Crystal & System & Functional & Remark & Result \\
\hline
vacuum-separated HfO2 (101) slab containing 8 cation planes and constructed from the non-centrosymmetric orthorhombic structure (space group Pca2_1) & polar axis c, at +3% biaxial strain, with 1 × (OH⁻ added on the positive face and H⁺ added on the negative face) per 39 Å² cell & PBEsol on r2SCAN+rVV10 geometries & not checked against measurements; the bare film is only metastable & formation energy per pair of surface charges from the clean film and H2O (negative when energetically favoured) -2.549 eV \\
freestanding (112)-oriented tetragonal ZrO2 (P42/nmc) thin film with a thickness of 8 cation layers & indexed on a 3.6 × 3.6 × 5.2 Å cell, with 3 × (O replaced by 2 F) on each face per 37 Å² cell & LDA on r2SCAN+rVV10 geometries & not checked against measurements; the bare film is only metastable; it may have no barrier to the lower form; only metastable & E_sub per substitution of 2 F for one O on the pristine slab, using HF and producing H2O (negative when energetically favoured) -2.297 eV \\